Calculated properties

| Formula | Space group | Functional | Result | measured |
|---|---|---|---|---|
| TlHg2GaSe4 | P-42_1c | r2SCAN | density 7.19 g/cm³; energy above competing phases 11 meV/atom; cohesive energy 2.46 eV/atom | - |
| FeAl | Pm-3m | PBE | density 5.79 g/cm³; energy above competing phases -25 meV/atom; cohesive energy 4.49 eV/atom; states at Fermi level 1.08 per eV per atom | density = 5.6 g/cm³ |
| Li2Nb3S6 | R3m | r2SCAN | density 4.28 g/cm³; energy above competing phases 28 meV/atom; cohesive energy 5.08 eV/atom; states at Fermi level 0.28 per eV per atom | - |
| Na5AuSb2 | R-3m | r2SCAN+rVV10 | density 4.30 g/cm³; energy above competing phases 11 meV/atom; cohesive energy 2.41 eV/atom | - |
| K2PtI4 | P4/mmm | r2SCAN+rVV10 | density 4.58 g/cm³; energy above competing phases 45 meV/atom; cohesive energy 2.97 eV/atom | - |
| CaBiF7 | P21/m | r2SCAN | density 4.47 g/cm³ | - |
| MnSbO2F4 | P1 | r2SCAN+U | density 4.65 g/cm³; energy above competing phases 65 meV/atom | - |
| ScZrCuZn | F-43m | PBE | density 6.08 g/cm³; energy above competing phases 55 meV/atom; cohesive energy 3.97 eV/atom; states at Fermi level 0.89 per eV per atom | - |
| moncheite (platinum ditelluride) | - | r2SCAN+rVV10 | density 9.97 g/cm³; energy above competing phases -80 meV/atom; cohesive energy 4.14 eV/atom; states at Fermi level 0.40 per eV per atom | density = 10.16 g/cm³ (moncheite) |
| half-Heusler HfIrAs | - | r2SCAN | density 13.05 g/cm³; energy above competing phases -50 meV/atom; cohesive energy 6.45 eV/atom; states at Fermi level 0.01 per eV per atom | - |
| Ta4WRe5 | R-3m | PBE | density 18.79 g/cm³; energy above competing phases 13 meV/atom; cohesive energy 8.33 eV/atom; states at Fermi level 0.34 per eV per atom | - |
| LiSrH3 | P63/mmc | r2SCAN | density 2.96 g/cm³; energy above competing phases 7 meV/atom; cohesive energy 2.68 eV/atom | LiSrH3 (perovskite, Pm-3m): density = 2.877 g/cm³ (X-ray powder diffraction) |